Calculated properties

crystal, space group, case, theory, remark, result
ordered Hf₀.₅Zr₀.₅V₂, "F4̄3m, #216", "W(Hf), 1/4 substitution", DFT-HSE06, -, density of states within about 0.4 eV of the Fermi level 1.393 states/eV per atom
Mn2CoGa, F-43m, -, DFT-r2SCAN, "doubtful: the average over energy may be far from the value at the Fermi level itself, and can even change the other way", density of states within about 0.4 eV of the Fermi level 0.420 states/eV per atom; spin polarisation near the Fermi level 5.04 %